formula  space group  functional  density of states within about 0.2 eV of the Fermi level [states/eV per atom]  spin polarisation near the Fermi level [%]  largest spin moment on one atom [μB]
Ti5Co4Nb  P4/mmm  WC  1.020  11.72  0.886